| compound | symmetry | case | functional | remark | result |
|---|---|---|---|---|---|
| MgTaOs2 | P4/mmm | - | LDA (VWN) | - | electronic density of states near the Fermi level (within about 0.4 eV) 0.630 states/eV per atom |
| Ba2PdCuAl6 | R-3m | neutral Al-on-Cu antisite, 40-atom cell | DFT-r2SCAN | - | electronic density of states near the Fermi level (within about 0.4 eV) 0.283 states/eV per atom |
| SrY3In4 | P4/mmm | - | TM | - | electronic density of states near the Fermi level (within about 0.4 eV) 0.595 states/eV per atom |
| LaAuIn5 | P4/mmm | neutral La antisite on the In site (La(In)) (12-fold site), 28 atoms per supercell | DFT-r2SCAN | - | electronic density of states near the Fermi level (within about 0.4 eV) 0.407 states/eV per atom |
| Mn3FeP2 | Pm | Cr substituting for Fe, 1 in 4 | r2SCAN+rVV10 | doubtful: the run may have ended in a false, metastable or unconverged electronic or spin state | electronic density of states near the Fermi level (within about 0.4 eV) 0.626 states/eV per atom; spin polarisation in the vicinity of the Fermi level 1.18 %; total spin moment ms of the cell 9.662 μB |
| TaWMo2Se8 | P-6m2 | Bi substituting for Mo, 1 in 6 | DFT-PBEsol | - | electronic density of states near the Fermi level (within about 0.4 eV) 0.298 states/eV per atom |
| Ba2Fe2OSe2F2 | I4/mmm | - | DFT-r2SCAN | - | electronic density of states near the Fermi level (within about 0.4 eV) 0.243 states/eV per atom; spin polarisation in the vicinity of the Fermi level -92.07 %; max. atomic spin moment ms 3.468 μB |
| NbCoAl5 | P4/mmm | - | OFR2 | - | electronic density of states near the Fermi level (within about 0.4 eV) 0.478 states/eV per atom |